At the r²SCAN+rVV10 level, KBi₂ (Fd3̄m) shows an absorption of a small sphere in water (400 to 700 nm) of 48 μm²/μm³ and an absorption of a small sphere in water (700 to 1350 nm) of 1.2 μm²/μm³.

According to r²SCAN+rVV10, Cs₂LiHgBr₅ (Cmc2₁) has a computed least direct gap with spin-orbit coupling of 2.47 eV.

According to r²SCAN + spin-orbit coupling, C₁₃H₁₀O₄S₂ (P2₁/m) has a valence spin splitting of 0.00 meV, a valence spin splitting coefficient α of 0.00 eV Å, a conduction spin splitting of 0.00 meV and a conduction spin splitting coefficient α of 0.00 eV Å.

At the HSE06 level, Pd₃PtSb₂ (Cmc2₁) shows a computed band gap with spin-orbit coupling of 0.00 eV.

At the r²SCAN+rVV10 level, 121Sb Mössbauer spectroscopy of Ca₃Sb₂Te₂S₄ (R3̄m) shows an isomer shift against InSb (Sb) of -7.35 mm/s, a quadrupole coupling (Sb) of -0.24 mm/s, a field gradient Vzz (Sb) of 0.54 ×10²¹ V/m² and a field gradient's asymmetry (Sb) of 0.00.

At the r2SCAN level, Dy₃Ni₆Ga₂ (Im3̄m) shows an electrons outside the atoms per formula unit of 0.04.

According to r2SCAN, Zr₃Zn₃Ga₂ (Cmcm) has a mean Bader charge (Zr) of 1.36 e, a mean Bader charge (Zn) of -0.76 e and a mean Bader charge (Ga) of -0.90 e.

According to r2SCAN, Y2NiIrAl4 (Amm2) has an elastic constant (C44) of 43.1 GPa, an elastic constant (C55) of 63.0 GPa and an elastic constant (C66) of 99.4 GPa.

According to r2SCAN, YRh₂Ga (P4/mmm) has a states at the Fermi level of 0.18 per eV per atom.

According to r²SCAN shifted to the HSE06 gap, Sr₄MnN₄ (P1̄) has a refractive index at long wavelengths of 3.06, an electronic permittivity of 9.35, a refractive index at 589 nm of 2.50, a birefringence at long wavelengths of 0.223, a birefringence at 589 nm of 0.467 and an onset of direct absorption at 1 per μm of 0.89 eV.

According to r2SCAN, Ag₂Zn₃Al (C2/c) has a colour CIELAB (L*) of 92, a colour CIELAB (a*) of 0.00, a colour CIELAB (b*) of 2 and a colour CIELAB (C*) of 2.

According to r2SCAN, InGaF₄ (C2/c) has a mean electron mass of 0.54 electron masses.